DFT results

PBEsol+SOC gives Cr substituting for S (site 2 of 3) in HfS3 [P21/m] (1 in 24) (remark: doubtful: the moment doesn't fit the electron count, so bands are partly filled on this k-mesh) a net spin moment of the cell of 4.498 μB, a largest spin moment on one atom of 3.459 μB and a largest orbital moment on one atom, in size of 0.026 μB.

TM predicts that Sb substituting for Se (5-fold site) in MnSe [Amm2] (1 in 12) has a net spin moment of the cell of 0.932 μB and a largest spin moment on one atom of 4.134 μB.

HSE06 hybrid DFT predicts that S substituting for O (next to 4 Eu) in Eu2Hf2O7 [Fd-3m] (1 in 28) has a net spin moment of the cell of 48 μB and a largest spin moment on one atom of 5.968 μB.

DFT (PBEsol) gives W_Ag in chalcopyrite silver aluminium sulfide (site fraction 1/8) a net spin moment of the cell of 4.926 μB and a largest spin moment on one atom of 2.379 μB.

AM05 gives In_Mg^0 in magnesium indium bromide (MgInBr3) [Pnma] (40-atom supercell) (remark: doubtful) a net spin moment of the cell of 0.319 μB and a largest spin moment on one atom of 0.114 μB.

DFT-LDA predicts that P_Pd^0 in rubidium palladium phosphide (Rb2PdP2) [Cmcm] (30-atom supercell) (remark: doubtful: the moment doesn't fit the electron count, so bands are partly filled on this k-mesh) has a net spin moment of the cell of 0.754 μB and a largest spin moment on one atom of 0.223 μB.

GAM gives C_N (next to 3 Al and 1 Sc) in scandium gallium aluminum nitride (ScGaAlN3) [P63mc] (site fraction 1/18) a net spin moment of the cell of 1 μB and a largest spin moment on one atom of 0.399 μB.

DFT-LDA predicts that Fe_Ga in chalcopyrite AGSe (Fe doping level: 25%) (remark: doubtful: the moment doesn't fit the electron count, so bands are partly filled on this k-mesh) has a net spin moment of the cell of 4.869 μB and a largest spin moment on one atom of 3.599 μB.

DFT (PBEsol) predicts that Ag_i^0 in rubidium silver platinum fluoride (RbAgPtF6) [P312] (27-atom supercell) (remark: doubtful) has a net spin moment of the cell of 0.407 μB and a largest spin moment on one atom of 0.048 μB.

SOGGA11 predicts that Cr_Sn in ilmenite-type zinc metastannate [R-3] (site fraction 1/8) has a net spin moment of the cell of 2 μB and a largest spin moment on one atom of 1.887 μB.

r2SCAN meta-GGA predicts that Sn_Sb in Nb3Sb2Te5 [I-43m] (site fraction 1/8) has a net spin moment of the cell of 1 μB and a largest spin moment on one atom of 0.177 μB.

MS-B86bl predicts that V_Ti^0 in zinc orthotitanate [Fd-3m] (28-atom supercell) has a net spin moment of the cell of 4 μB and a largest spin moment on one atom of 0.628 μB.

DFT (PBEsol) predicts that Er_Y in double perovskite Ba2YSbO6 (site fraction 1/4) has a net spin moment of the cell of 3 μB and a largest spin moment on one atom of 2.851 μB.

r2SCAN meta-GGA predicts that Be substituting for Si in B20 CoSi [P213] (12.5% Be) (remark: doubtful) has a net spin moment of the cell of 2.034 μB and a largest spin moment on one atom of 0.687 μB.

r²SCAN+D3(BJ)-ATM predicts that a neutral Zn vacancy (site 6 of 7) in Zn7S5SeTe [R3m] (42-atom cell) (remark: doubtful) has a net spin moment of the cell of 0.395 μB and a largest spin moment on one atom of 0.060 μB.

r2SCAN meta-GGA predicts that a neutral Al-on-As antisite (site 2 of 6) in InGaAl4As6 [P3m1] (48-atom cell) (remark: doubtful) has a net spin moment of the cell of 0.221 μB and a largest spin moment on one atom of 0.036 μB.

HSE06 hybrid DFT predicts that Fe_Al in ordered Hf0.5Zr0.5In0.5Al0.5 [P4mm] (site fraction 1/8) (remark: doubtful) has a net spin moment of the cell of 1.169 μB.

LAK gives Ta_Ti in LiNbO3-type magnesium titanate (site fraction 1/8) a net spin moment of the cell of 1 μB and a largest spin moment on one atom of 0.189 μB.

r²SCAN+rVV10 predicts that P substituting for S (next to 3 Ba and 3 Pb) in BaPb2S3 [P-3m1] (16.7% P) (remark: doubtful: the moment doesn't fit the electron count, so bands are partly filled on this k-mesh) has a net spin moment of the cell of 0.755 μB and a largest spin moment on one atom of 0.153 μB.

DFT (PBEsol) gives C_N (site 6 of 8) in ordered Ga0.875Al0.125N [P3m1] (C doping level: 12.5%) (remark: doubtful: the k-mesh, or the interpolation on it, may be too coarse) a net spin moment of the cell of 0.173 μB and a largest spin moment on one atom of 0.100 μB.

MS0 gives Bi_Ni in cesium nickel sulfide (Cs2Ni3S4) [P63/mmc] (site fraction 1/12) (remark: doubtful) a net spin moment of the cell of 0.500 μB and a largest spin moment on one atom of 0.102 μB.

DFT (PBEsol) gives I_Se in La2OSeF2 [R-3m] (site fraction 1/6) a net spin moment of the cell of 1 μB and a largest spin moment on one atom of 0.047 μB.

TASK predicts that V substituting for Se in MgSeO4 [I-4] (1 in 8) has a net spin moment of the cell of 0.987 μB and a largest spin moment on one atom of 0.261 μB.

r2SCAN meta-GGA predicts that Mo_Ta in bismuth tantalum oxide (Bi3TaO7) [C2221] (site fraction 1/4) has a net spin moment of the cell of 1 μB.

r2SCAN meta-GGA gives Sn_Al in AgAlSiS4 [I-4] (site fraction 1/5) a net spin moment of the cell of 0.999 μB and a largest spin moment on one atom of 0.182 μB.

HSEsol gives Sb_Fe in full-Heusler Co2FeAl (site fraction 1/8) a net spin moment of the cell of 37.06 μB and a largest spin moment on one atom of 3.193 μB.

r2SCAN meta-GGA predicts that Co_Be in α-beryllium oxide (site fraction 1/36) has a net spin moment of the cell of 3 μB and a largest spin moment on one atom of 2.419 μB.

HSE06 hybrid DFT predicts that Co_Ni in elpasolite Rb2NaNiF6 (site fraction 1/4) (remark: doubtful: the run may have ended in a false, metastable or unconverged electronic or spin state) has a net spin moment of the cell of 3 μB and a largest spin moment on one atom of 0.889 μB.

r2SCAN meta-GGA gives V_In^0 in ordered In0.5Ga0.5MnO3 [R3] (40-atom supercell) a net spin moment of the cell of 29 μB and a largest spin moment on one atom of 3.543 μB.

r²SCAN+D3(BJ) predicts that Mo_Si in magnesium orthosilicate [P-3m1] (site fraction 1/6) has a net spin moment of the cell of 2 μB and a largest spin moment on one atom of 1.064 μB.

r²SCAN+D3(BJ)-ATM predicts that Lu substituting for Y (6-fold site) in Y3RuO7 [C2221] (1 in 12) (remark: not the ground state) has a net spin moment of the cell of 12 μB and a largest spin moment on one atom of 1.781 μB.

mTASK predicts that Fe substituting for Pt in 1T-PtS2 [P-3m1] (5.56% Fe) (remark: doubtful: the moment doesn't fit the electron count, so bands are partly filled on this k-mesh) has a net spin moment of the cell of 1.488 μB and a largest spin moment on one atom of 2.115 μB.